Relaxed structures from a DFT study of Na on Zn's site at the Se core of the 30° Shockley partial in ZnSe (F-43m)

They can include metastable forms and reference structures, such as a clean host or a free molecule. Learned potentials proposed many of the starting structures, and made any amorphous part.

The defect in the dipole's cell (NaSe288Zn287, net moment 1 μB), relaxed in r2SCAN:
576
Lattice="21.4935 -19.6491 0.9503 20.2659 19.6491 -1.1305 0 0 16.0278" pbc="T T T"
Se 11.013 9.402 -0.524
Zn 27.248 10.261 -0.532
Se 27.243 12.685 -0.497
Se 15.712 6.134 -0.366
Zn 24.966 6.977 -0.414
Se 17.996 9.397 -0.374
Se 24.946 9.413 -0.434
Zn 13.336 10.197 -0.43
Zn 20.308 10.216 -0.376
Se 13.355 12.672 -0.432
Se 20.309 12.668 -0.356
Zn 15.686 13.47 -0.363
Zn 22.627 13.503 -0.391
Zn 22.736 3.689 -0.263
Se 22.676 6.133 -0.347
Zn 18.02 6.94 -0.339
Se 22.65 15.949 -0.322
Zn 18.069 16.765 -0.276
Se 20.453 2.857 -0.236
Se 25.25 -0.427 -0.067
Zn 20.614 0.409 -0.087
Zn 27.491 0.465 -0.09
Zn 25.426 -2.885 0.126
Se 30.2 -3.624 0.236
Zn 11.552 -2.845 0.206
Se 27.864 -6.944 0.261
Zn 30.184 -6.128 0.334
Zn 9.291 -6.116 0.514
Se 9.262 -3.702 0.58
Zn 32.551 -2.912 0.574
Se 37.225 -3.714 0.658
Zn 4.712 -2.855 0.746
Se 32.764 -0.415 0.849
Se 39.681 -0.422 0.793
Zn 37.408 0.422 0.849
Se 4.807 -0.407 0.882
Zn 2.541 0.423 0.959
Se 37.586 2.869 1.056
Zn 5.143 3.657 1.245
Zn 33.086 3.796 1.195
Se 33.073 6.209 1.254
Zn 30.739 0.67 1.401
Se 30.758 3.034 1.449
Zn 7.528 6.904 1.444
Na 9.71 0.183 1.501
Se 9.88 2.927 1.467
Zn 28.418 7.024 1.452
Se 28.414 9.442 1.456
Zn 26.059 13.461 1.52
Zn 12.197 3.623 1.621
Se 12.205 6.119 1.556
Se 26.139 6.154 1.586
Zn 14.513 6.925 1.625
Se 14.506 9.395 1.581
Se 21.461 9.387 1.626
Zn 16.825 10.199 1.627
Zn 23.767 10.21 1.576
Se 23.748 12.645 1.603
Se 16.836 12.661 1.641
Se 16.971 2.858 1.739
Se 23.907 2.854 1.749
Zn 26.166 3.722 1.663
Se 19.195 6.124 1.671
Zn 21.495 6.942 1.655
Zn 19.158 13.482 1.653
Se 19.193 15.937 1.722
Zn 21.52 16.778 1.696
Zn 19.263 3.672 1.755
Se 14.893 -0.415 1.94
Se 21.79 -0.422 1.933
Se 28.708 -0.409 1.939
Zn 17.158 0.408 1.914
Zn 24.066 0.411 1.919
Se 24.262 -16.771 2.127
Zn 19.651 -15.943 2.135
Se 19.625 -3.68 2.079
Zn 14.972 -2.857 2.104
Zn 21.926 -2.874 2.08
Se 19.709 -13.491 2.208
Zn 22.039 -12.676 2.201
Se 22.048 -10.217 2.215
Zn 17.418 -9.382 2.236
Zn 24.373 -9.42 2.246
Se 24.357 -6.953 2.199
Se 17.381 -6.94 2.204
Zn 19.688 -6.129 2.17
Se 12.701 -3.706 2.221
Se 26.638 -3.678 2.152
Zn 28.958 -2.897 2.197
Se 26.675 -13.516 2.26
Zn 15.128 -12.635 2.282
Se 29.021 -10.252 2.342
Se 15.106 -10.203 2.307
Zn 26.675 -6.155 2.25
Zn 12.752 -6.126 2.299
Zn 10.47 -9.417 2.444
Zn 31.34 -9.437 2.418
Se 31.351 -6.946 2.357
Se 10.464 -7.002 2.463
Zn 33.686 -6.176 2.518
Se 33.728 -3.694 2.579
Zn 8.062 -2.931 2.645
Se 5.759 -3.772 2.733
Zn 36.081 -2.899 2.664
Se 36.227 -0.431 2.837
Zn 40.833 0.423 2.812
Se 1.344 -0.413 2.939
Zn 33.986 0.466 2.873
Zn 5.843 0.34 2.993
Zn 36.48 3.723 3.07
Se 6.277 2.81 3.249
Se 34.153 2.891 3.179
Se 7.949 -0.645 3.303
Zn 31.92 7.014 3.277
Zn 8.682 3.547 3.446
Se 29.598 6.228 3.442
Zn 29.558 3.823 3.469
Se 8.67 6.07 3.471
Zn 10.994 6.888 3.537
Se 11.005 9.383 3.485
Zn 27.238 10.234 3.475
Se 27.23 12.653 3.506
Se 15.699 6.113 3.638
Zn 24.961 6.964 3.595
Se 17.987 9.384 3.633
Se 24.936 9.398 3.573
Zn 13.327 10.186 3.576
Zn 20.299 10.205 3.632
Se 13.349 12.663 3.577
Zn 15.679 13.465 3.645
Zn 22.613 13.487 3.616
Se 13.445 2.822 3.654
Se 27.339 2.885 3.672
Zn 15.739 3.645 3.716
Zn 22.732 3.683 3.744
Se 22.67 6.126 3.661
Zn 18.007 6.925 3.668
Se 20.298 12.656 3.652
Se 22.626 15.93 3.689
Zn 18.059 16.763 3.734
Se 20.449 2.852 3.77
Se 11.409 -0.504 3.921
Se 18.333 -0.416 3.932
Se 25.249 -0.428 3.941
Zn 13.628 0.346 3.916
Zn 20.613 0.405 3.922
Zn 27.491 0.462 3.917
Se 20.77 -16.774 4.135
Zn 23.115 -15.951 4.131
Se 16.154 -3.682 4.118
Se 23.118 -3.688 4.099
Zn 18.444 -2.864 4.075
Zn 25.425 -2.887 4.132
Se 23.181 -13.491 4.204
Zn 18.571 -12.66 4.217
Se 18.569 -10.212 4.237
Zn 20.887 -9.401 4.216
Se 20.861 -6.947 4.178
Zn 16.213 -6.121 4.21
Zn 23.175 -6.148 4.191
Se 30.2 -3.626 4.243
Se 16.249 -13.484 4.275
Zn 25.525 -12.707 4.261
Se 25.536 -10.232 4.258
Zn 13.945 -9.385 4.319
Zn 27.864 -9.434 4.332
Se 13.915 -6.955 4.299
Se 27.863 -6.948 4.269
Zn 30.183 -6.131 4.341
Zn 11.551 -2.867 4.26
Se 11.637 -10.217 4.438
Zn 9.303 -6.246 4.494
Se 9.31 -3.856 4.529
Zn 32.551 -2.913 4.581
Se 37.216 -3.718 4.666
Zn 4.681 -2.863 4.757
Se 39.665 -0.424 4.807
Se 32.767 -0.416 4.856
Zn 37.395 0.421 4.858
Se 4.642 -0.425 4.978
Zn 2.42 0.439 4.997
Se 37.579 2.868 5.063
Zn 5.138 3.635 5.242
Zn 33.086 3.795 5.205
Se 33.072 6.209 5.269
Zn 30.741 0.669 5.407
Zn 7.518 6.897 5.449
Se 9.924 2.771 5.519
Se 30.758 3.033 5.457
Zn 28.417 7.017 5.46
Se 28.413 9.435 5.466
Zn 26.074 13.48 5.523
Zn 12.231 3.617 5.624
Se 12.191 6.097 5.562
Se 26.137 6.15 5.594
Zn 14.507 6.909 5.628
Se 14.499 9.38 5.588
Se 21.465 9.389 5.633
Zn 16.818 10.19 5.633
Zn 23.771 10.217 5.582
Se 16.829 12.653 5.649
Se 23.761 12.655 5.607
Se 16.963 2.855 5.739
Zn 26.166 3.719 5.671
Se 19.193 6.122 5.677
Zn 21.494 6.943 5.662
Zn 19.151 13.475 5.661
Se 19.181 15.93 5.731
Zn 21.506 16.77 5.705
Se 23.905 2.852 5.756
Zn 19.258 3.669 5.758
Se 14.874 -0.422 5.934
Se 21.789 -0.423 5.941
Se 28.71 -0.41 5.945
Zn 10.306 0.32 5.886
Zn 17.144 0.406 5.914
Zn 24.066 0.41 5.926
Se 24.242 -16.766 6.14
Zn 19.642 -15.941 6.144
Se 19.627 -3.682 6.089
Zn 14.984 -2.86 6.121
Zn 21.927 -2.875 6.088
Se 19.706 -13.49 6.214
Zn 22.034 -12.675 6.208
Se 22.046 -10.217 6.221
Zn 17.417 -9.385 6.245
Se 24.357 -6.954 6.204
Se 17.383 -6.943 6.214
Zn 19.689 -6.132 6.178
Se 26.638 -3.68 6.158
Zn 28.958 -2.898 6.204
Se 26.668 -13.534 6.272
Zn 15.127 -12.634 6.29
Se 15.104 -10.202 6.317
Zn 24.371 -9.421 6.252
Zn 12.752 -6.15 6.317
Zn 26.674 -6.156 6.256
Se 12.716 -3.726 6.25
Se 8.088 -0.616 6.269
Se 29.018 -10.262 6.351
Zn 31.337 -9.445 6.423
Se 31.349 -6.953 6.364
Zn 10.473 -9.435 6.465
Se 10.467 -7.023 6.489
Zn 33.683 -6.18 6.525
Zn 8.14 -3.005 6.515
Se 33.726 -3.697 6.588
Se 5.802 -3.745 6.727
Zn 36.079 -2.9 6.675
Zn 40.792 0.429 6.84
Se 36.226 -0.432 6.853
Zn 5.976 0.362 6.95
Zn 33.985 0.464 6.884
Se 1.288 -0.422 6.98
Zn 36.478 3.721 7.079
Se 34.152 2.89 7.189
Se 6.319 2.81 7.255
Zn 31.92 7.019 7.294
Zn 8.711 3.538 7.48
Zn 29.56 3.825 7.478
Se 8.684 6.049 7.465
Se 29.599 6.23 7.452
Zn 11.002 6.889 7.55
Se 11.006 9.379 7.492
Zn 27.243 10.247 7.48
Se 27.238 12.67 7.51
Se 15.703 6.121 7.646
Zn 24.962 6.971 7.601
Se 17.991 9.388 7.64
Se 24.941 9.406 7.579
Zn 13.329 10.183 7.583
Zn 20.304 10.21 7.638
Se 13.349 12.661 7.584
Zn 22.624 13.495 7.619
Se 13.464 2.844 7.672
Se 27.341 2.887 7.68
Zn 15.765 3.658 7.726
Se 22.672 6.129 7.667
Zn 18.013 6.931 7.674
Se 20.307 12.661 7.657
Zn 15.679 13.463 7.653
Se 22.648 15.94 7.686
Zn 18.061 16.761 7.747
Se 20.447 2.853 7.775
Zn 22.731 3.685 7.75
Se 18.324 -0.416 7.933
Se 25.253 -0.427 7.945
Zn 13.69 0.389 7.915
Zn 20.607 0.406 7.927
Zn 27.495 0.464 7.923
Se 11.429 -0.443 7.979
Se 20.762 -16.77 8.144
Zn 23.108 -15.945 8.144
Se 16.158 -3.684 8.132
Se 23.121 -3.688 8.105
Zn 18.449 -2.863 8.084
Zn 25.427 -2.885 8.138
Se 23.175 -13.487 8.214
Zn 18.571 -12.662 8.226
Se 18.57 -10.215 8.243
Zn 20.887 -9.402 8.223
Se 20.864 -6.949 8.185
Zn 16.216 -6.124 8.22
Zn 23.176 -6.147 8.196
Zn 11.527 -2.876 8.226
Se 16.25 -13.487 8.281
Zn 25.519 -12.708 8.265
Se 25.534 -10.234 8.263
Zn 13.946 -9.387 8.333
Zn 27.861 -9.435 8.338
Se 13.917 -6.956 8.319
Se 27.862 -6.95 8.275
Zn 30.182 -6.133 8.348
Se 30.199 -3.628 8.25
Se 11.636 -10.21 8.465
Zn 9.299 -6.191 8.489
Se 9.279 -3.785 8.511
Zn 32.549 -2.914 8.589
Se 37.217 -3.72 8.675
Zn 4.706 -2.852 8.751
Se 39.661 -0.427 8.84
Se 4.747 -0.412 8.916
Se 32.765 -0.417 8.866
Zn 37.392 0.421 8.878
Zn 2.499 0.425 8.955
Se 37.579 2.868 9.073
Zn 5.152 3.636 9.246
Zn 33.086 3.796 9.214
Se 33.074 6.209 9.28
Zn 30.741 0.67 9.419
Zn 7.526 6.889 9.447
Se 9.944 2.812 9.546
Se 30.758 3.034 9.466
Zn 28.42 7.032 9.467
Se 28.416 9.453 9.473
Zn 26.08 13.495 9.528
Se 12.202 6.112 9.575
Se 26.141 6.159 9.601
Zn 14.519 6.919 9.639
Se 14.506 9.389 9.595
Se 21.47 9.395 9.639
Zn 16.826 10.198 9.641
Zn 23.776 10.226 9.589
Se 23.768 12.665 9.612
Zn 12.257 3.638 9.652
Zn 26.168 3.727 9.677
Se 19.197 6.125 9.685
Zn 21.498 6.948 9.669
Se 16.839 12.66 9.655
Zn 19.163 13.482 9.667
Se 19.205 15.938 9.736
Zn 21.535 16.78 9.706
Se 16.969 2.858 9.751
Se 23.909 2.857 9.762
Zn 19.266 3.673 9.767
Se 14.862 -0.415 9.944
Se 21.798 -0.422 9.938
Zn 10.208 0.369 9.944
Zn 17.142 0.408 9.919
Zn 24.073 0.415 9.929
Se 8.032 -0.567 9.986
Se 28.709 -0.408 9.954
Se 24.263 -16.771 10.136
Se 19.634 -3.684 10.094
Zn 14.977 -2.859 10.126
Zn 21.932 -2.874 10.094
Zn 19.642 -15.941 10.156
Se 19.704 -13.489 10.225
Zn 22.031 -12.673 10.219
Se 22.044 -10.215 10.23
Se 24.356 -6.95 10.21
Se 17.39 -6.947 10.22
Zn 19.695 -6.133 10.184
Se 12.692 -3.691 10.243
Se 26.637 -3.676 10.164
Zn 28.958 -2.896 10.21
Se 26.673 -13.533 10.27
Zn 15.131 -12.64 10.298
Se 15.111 -10.209 10.322
Zn 17.422 -9.388 10.252
Zn 24.369 -9.417 10.255
Zn 26.673 -6.151 10.26
Zn 12.742 -6.123 10.32
Se 29.021 -10.267 10.351
Zn 31.337 -9.445 10.43
Se 31.349 -6.953 10.37
Zn 10.465 -9.384 10.477
Se 10.445 -6.961 10.505
Zn 33.684 -6.18 10.532
Zn 8.117 -2.872 10.522
Se 33.726 -3.698 10.595
Se 5.811 -3.73 10.729
Zn 36.08 -2.902 10.682
Zn 40.853 0.422 10.842
Se 36.223 -0.434 10.866
Zn 6.084 0.398 10.942
Zn 33.984 0.465 10.893
Se 1.369 -0.412 10.971
Zn 36.48 3.722 11.089
Se 34.154 2.889 11.196
Se 6.329 2.847 11.267
Zn 31.916 7.033 11.297
Zn 8.717 3.573 11.507
Zn 29.559 3.83 11.484
Se 8.688 6.076 11.471
Se 29.599 6.236 11.457
Se 11.01 9.389 11.499
Zn 27.247 10.266 11.488
Se 27.237 12.691 11.521
Zn 11.009 6.901 11.565
Zn 24.968 6.981 11.608
Se 17.997 9.395 11.647
Se 24.946 9.417 11.586
Zn 13.334 10.191 11.591
Zn 20.31 10.217 11.645
Se 13.354 12.667 11.59
Zn 22.635 13.504 11.628
Se 13.47 2.852 11.69
Se 27.341 2.89 11.686
Zn 15.775 3.662 11.742
Se 15.709 6.125 11.655
Se 22.678 6.136 11.673
Zn 18.018 6.937 11.682
Se 20.316 12.669 11.664
Zn 15.685 13.468 11.658
Se 22.666 15.952 11.696
Zn 18.071 16.764 11.748
Se 20.456 2.858 11.782
Zn 22.738 3.692 11.757
Se 18.353 -0.416 11.917
Zn 13.671 0.397 11.936
Zn 20.629 0.411 11.925
Zn 27.492 0.466 11.931
Se 11.396 -0.429 11.951
Se 25.251 -0.425 11.954
Se 20.778 -16.773 12.147
Zn 23.123 -15.952 12.142
Se 16.16 -3.686 12.127
Se 23.121 -3.686 12.114
Zn 18.45 -2.864 12.085
Zn 25.427 -2.884 12.147
Se 23.18 -13.492 12.217
Zn 18.573 -12.661 12.236
Zn 20.889 -9.4 12.233
Se 20.865 -6.946 12.195
Zn 16.218 -6.126 12.22
Zn 23.178 -6.146 12.205
Zn 11.518 -2.859 12.249
Se 16.252 -13.487 12.292
Zn 25.519 -12.698 12.261
Se 18.573 -10.213 12.254
Se 25.534 -10.226 12.264
Zn 13.948 -9.39 12.33
Zn 27.86 -9.424 12.332
Se 13.92 -6.962 12.304
Se 27.862 -6.941 12.277
Se 30.199 -3.624 12.256
Zn 30.183 -6.128 12.353
Se 11.632 -10.194 12.464
Zn 9.277 -6.106 12.514
Se 9.232 -3.681 12.538
Zn 32.55 -2.913 12.595
Se 37.226 -3.715 12.68
Zn 4.731 -2.861 12.761
Se 39.683 -0.424 12.831
Se 4.854 -0.409 12.902
Se 32.762 -0.416 12.873
Zn 37.41 0.421 12.878
Zn 2.578 0.425 12.963
Se 37.588 2.869 13.078
Zn 33.086 3.797 13.218
Zn 5.147 3.674 13.253
Se 33.075 6.21 13.277
Zn 30.738 0.672 13.422
Zn 7.516 6.937 13.438
Se 30.758 3.036 13.471
Zn 28.421 7.035 13.473
Se 28.415 9.456 13.478
Zn 26.087 13.507 13.545
Se 9.926 2.81 13.552
Se 12.201 6.111 13.584
Se 26.142 6.161 13.607
Zn 14.516 6.92 13.648
Se 14.507 9.391 13.602
Se 21.475 9.402 13.647
Zn 16.827 10.2 13.647
Zn 23.781 10.234 13.598
Se 23.774 12.674 13.624
Zn 12.243 3.63 13.671
Zn 26.168 3.728 13.684
Se 19.204 6.133 13.692
Zn 21.504 6.955 13.676
Se 16.841 12.663 13.661
Zn 19.164 13.485 13.672
Se 19.206 15.941 13.741
Zn 21.535 16.783 13.712
Se 16.983 2.865 13.76
Se 23.909 2.858 13.769
Zn 19.275 3.681 13.775
Se 14.937 -0.418 13.897
Zn 17.195 0.415 13.901
Zn 24.069 0.415 13.939
Se 21.792 -0.419 13.952
Se 28.708 -0.408 13.96
Zn 10.232 0.35 13.953
Se 24.275 -16.768 14.14
Se 19.629 -3.679 14.102
Zn 14.971 -2.859 14.12
Zn 21.929 -2.871 14.101
Zn 19.653 -15.943 14.159
Se 19.71 -13.491 14.232
Zn 22.039 -12.676 14.225
Se 22.049 -10.217 14.237
Se 24.358 -6.951 14.219
Se 17.386 -6.942 14.226
Zn 19.691 -6.129 14.192
Se 12.704 -3.731 14.221
Se 26.638 -3.677 14.172
Zn 28.958 -2.896 14.218
Se 26.671 -13.502 14.269
Zn 15.13 -12.634 14.304
Se 15.108 -10.203 14.328
Zn 17.42 -9.384 14.259
Zn 24.374 -9.419 14.264
Zn 26.676 -6.154 14.27
Zn 12.751 -6.147 14.309
Se 29.019 -10.232 14.35
Zn 31.343 -9.431 14.437
Se 31.352 -6.941 14.376
Zn 10.458 -9.366 14.476
Se 10.436 -6.942 14.501
Zn 33.688 -6.173 14.538
Se 33.73 -3.692 14.6
Zn 8.127 -2.848 14.607
Zn 36.084 -2.898 14.686
Se 5.824 -3.715 14.751
Zn 40.869 0.422 14.836
Se 8.208 -0.495 14.946
Se 36.227 -0.431 14.863
Zn 6.035 0.44 14.923
Zn 33.986 0.466 14.895
Se 1.389 -0.408 14.957
Zn 36.482 3.722 15.092
Se 34.155 2.891 15.199
Se 6.309 2.885 15.261
Zn 31.918 7.025 15.294
Zn 8.703 3.655 15.5
Zn 29.559 3.828 15.49
Se 8.674 6.142 15.453
Se 29.598 6.233 15.462
Zn 11.01 6.914 15.571
Se 13.481 2.852 15.694
Se 27.34 2.888 15.692
Zn 15.771 3.673 15.745
Se 11.626 -0.487 15.808
Se 18.333 -0.41 15.944
Zn 13.797 0.395 15.903
Zn 23.128 -15.955 16.15
Se 16.152 -3.679 16.132
Se 23.119 -3.687 16.12
Zn 18.443 -2.858 16.092
Se 20.783 -16.774 16.154
Se 23.187 -13.494 16.225
Zn 18.574 -12.661 16.24
Zn 20.889 -9.4 16.238
Se 20.863 -6.946 16.201
Zn 16.211 -6.119 16.227
Zn 23.177 -6.147 16.213
Se 16.252 -13.485 16.296
Zn 25.527 -12.699 16.279
Se 18.571 -10.212 16.259
Se 25.537 -10.226 16.276
Zn 13.947 -9.384 16.339
Se 13.915 -6.955 16.315
Zn 27.865 -9.429 16.352
Se 11.635 -10.204 16.45
